DFT results

## shorted FeCAP made of (111)-oriented Pca21 ZrO₂ and Ru(0001) electrodes, 6 cation planes thick, hcp Ru strained to fit the film, abrupt single-domain model, polarization counted from cubic fluorite, with 1/2 O removed and 1/2 F added for each outermost cation at its top interface, polarized away from the top interface, planes counted from the interface that the polarization points away from
r2SCAN+rVV10 results
remark: not checked against measurements
average cation charge from Bader analysis in cation layer 1: 2.56 e
average cation charge from Bader analysis in cation layer 2: 2.68 e
average cation charge from Bader analysis in cation layer 3: 2.68 e
average cation charge from Bader analysis in cation layer 4: 2.68 e
average cation charge from Bader analysis in cation layer 5: 2.68 e
average cation charge from Bader analysis in cation layer 6: 2.51 e

## wurtzite ZnO with Na on 25% of the cation sites and B on 25% of the cation sites, stress-free, one quasi-random Zn24Na12B12O48 cell
LDA results
remark: not checked against measurements
cell parameter a: 3.139 Å
c-axis length: 5.080 Å

## germanium (space group Fd-3m, No. 227), H interstitial at the 90° Shockley partial dislocation, Burgers vector 1/6⟨112⟩, line along ⟨110⟩, glide plane (111), core structure: glide set, with the single-period reconstruction, one defect per 16.1 Å of line
r²SCAN results
remark: not checked against measurements
+1/-1 charge-state transition energy in the bulk crystal, away from the dislocation, referenced to the bulk valence band edge: 0.29 eV

## tetragonal BaTiO3 (space group P4mm), Ag on Ti's site, with the pure elements as reservoirs
HSE results
remark: the perfect host is probably unstable at 0 K; a hybrid suits this metal reservoir poorly; not checked against measurements
formation energy E_f of the defect with charge -3 for a Fermi level at the top of the valence band: 15.24 eV

## dissociation of adsorbed SiH₃CH₃ into adsorbed SiH₂CH₃ and H on the Nb-covered, Si-terminated NbSi₂(10-12) surface (16.9 Nb nm⁻²), periodic surface cell of 1.53 square nanometres
RPBE//rev-vdW-DF2 results
remark: the surface itself rearranges; the layer rearranges into a lower form than its reference; an adsorbed state may be short-lived; the layer is metastable; no saddle, as the path falls straight to the products
height of the proposed path's energy maximum above the individually adsorbed products: 0.86 eV

## amorphous In-Ga-O with In:Ga = 1:5, Ga atom (bonded to 4 O; 3.56 Å from the defect) at an O vacancy with one H 3.0 Å away (charge -1; as H on metal; the missing O was bonded to 3 Ga; the metals nearest to the vacant site are Ga at 1.4 Å, Ga at 1.7 Å, Ga at 2.2 Å, Ga at 3.5 Å and Ga at 3.5 Å)
HSE06 on r2SCAN geometries results
remark: such values missed their lab check; a learned potential made the glass; metals trap two of the electrons, and in HSE06 such forms are almost never as stable as charge +1; includes a lasting rearrangement of the glass; the sign means little, as η is near 1
nuclear quadrupole coupling constant C_Q of ⁷¹Ga: 13.9 MHz

## P-4m2 phase of InAlP₂ in which carbon substitutes for 12.5% of the indium atoms (1.4×10²¹ dopants per cm³), ordered alloy, charge-neutral dopants repeated periodically, cell at the pristine-host r2SCAN lattice, dopant site symmetry m (Cs), spin-orbit omitted
LAK on r2SCAN geometries results
remark: not checked against measurements; another form is close in energy, and other methods may prefer it
calculated majority-channel C p gap-level centroid, E − E_VBM: 0.42 eV
calculated minimum energy of the majority-spin C p impurity band in the band gap, measured from the valence-band edge: 0.27 eV
calculated top of the spin-majority C p states within the gap relative to the valence band maximum: 0.56 eV
electron occupancy of the spin-up (majority) C p level in the gap: 100 %
fraction of the majority-spin C p in-gap state localized on C: 30 %

## AlH₂Cl/RuAl(110) with mixed Al/Ru termination
detailed balance with unit sticking on rev-vdW-DF2 results
remark: this method missed its lab check on binding energies
common logarithm of the desorption rate coefficient k_des in s⁻¹ at 200 °C: -23.9
common logarithm of the desorption rate coefficient k_des in s⁻¹ at 300 °C: -16.9
common logarithm of the desorption rate coefficient k_des in s⁻¹ at 400 °C: -12.1

## O/Cu(111) at a coverage of 1.5 atoms/nm², recoil ejection of CuO from the surface, CuO kicked as a unit along the outward surface normal, shared ligands included, bound by 9 Cu-Cu and 2 O-Cu bonds, Cu 1.09 Å below the topmost atom, 0.66 nm² supercell, T = 0 K, one 7.744 eV recoil trajectory
r2SCAN molecular dynamics results
potential energy gained by the system at time 129.76 fs: 5.67 eV
potential energy gained by the system at time 176.45 fs: 6.58 eV

## ordered In₀.₂₅Al₀.₇₅P (space group P-43m, No. 215), Ce incorporated on the Al sublattice (CeAl), ordered alloy, elemental reference states for all atomic chemical potentials
HSE results
remark: a hybrid suits this metal reservoir poorly; not checked against measurements
defect formation energy with EF halfway between the VBM and CBM: -0.50 eV
favoured charge state with the Fermi energy at the middle of the band gap: 0.00 e
formation energy E_f of the defect with charge 0 for a Fermi level at the top of the valence band: -0.50 eV

## reaction Ni(EtCp)2(g) + 1/3 Si3H8(g) → NiSi(s) + 2 cyclo[C(CHCH3)CHCHCHCH](g) + 7/3 H2(g)
r2SCAN+rVV10//rev-vdW-DF2 results
remark: this method missed its lab check, putting depositions too far uphill
ZPE-uncorrected reaction energy (electronic energies only): 0.85 eV
Gibbs free energy of reaction at 200 °C and 1 bar partial pressure of each gas: -1.32 eV
Gibbs free energy of reaction at 300 °C and 1 bar partial pressure of each gas: -1.70 eV
Gibbs free energy of reaction at 400 °C and 1 bar partial pressure of each gas: -2.08 eV

## Si₂N₂O (amorphous), reaction Si-N + CH3OH → Si-OCH3 + H-N of one molecule with one Si-N bond, attack at Si bearing 1 O and 3 N, one 1.69 Å bond chosen as representative, leaving N attached to 3 Si with its other bonds 90° and 156° from it
r2SCAN+rVV10 results
remark: this method missed its lab check on reaction energies; a learned potential made the glass; other bonds change too; the attacked bond doesn't fully break
Gibbs free energy of reaction at 25 °C with each gas at 1 bar: 3.37 eV
Gibbs free energy of reaction at 400 °C with each gas at 1 bar: 4.17 eV
Gibbs free energy of reaction at 900 °C with each gas at 1 bar: 5.19 eV